{"formula": "orthorhombic Ag2SnTeS2", "sg": "Imm2, no. 44", "case": "small electron polaron", "xc": "r²SCAN+rVV10", "remark": "no self-trapped carrier was found", "trapping energy [eV]": 0.00}